Computed values

formula	space group	case	method	result
SnSi5	I-4m2	at 1.5 GPa	PET-OMAD-S (machine-learned potential)	volume 22 Å³ per atom
NiNb5	P4/mmm	-	GGA-PBEsol	bulk modulus 190 GPa